transition-state theory on ωB97M-V//r²SCAN+rVV10 predicts that the reaction [C5HF6O2]* + HfCl4 → Cl* + [C5HF6O2]HfCl3 at a full inhibitor layer of hexafluoroacetylacetone (enol) (bound by Hhfac + NH2* → C5HO2F6* + NH3; 1.7 per nm²), less one molecule per cell, on a-Si3N4 with 4.3 NH2/nm² and 4.3 NH/nm² (lateral cell area 1.16 nm², under 10 Pa of gas) (remark: not checked against measurements; from a constrained structure, not a true saddle; its edge-sharing tetrahedra may be unusually reactive; one patch of a glass that a learned potential made; other bonds change too; the slab has a lower form; with estimated vibrations) has a log10 of the net rate per site in s⁻¹ at 150 °C, for this reaction in the absence of competing ones of -13.6, a log10 of the net rate per site in s⁻¹ at 250 °C, for this reaction in the absence of competing ones of -8.5 and a log10 of the net rate per site in s⁻¹ at 350 °C, for this reaction in the absence of competing ones of -5.1.